Computed values

r2SCAN run on AlIn2GaP3As (space group Cm) (remark: doubtful: it includes the strain energy of another functional's geometry) finished: enthalpy of mixing ΔH_mix from the Cm end members In3GaP3As and Al3GaP3As = -0.353 meV atom⁻¹